RPBE run on diffusion of the pair of substitutional Ta and a vacancy on Al sites along the Σ5 (210)[001] symmetric tilt grain boundary in L12 Al3Sc (remark: not checked against measurements) finished: point-defect segregation energy from bulk Al3Sc (negative if exothermic) = -1.13 eV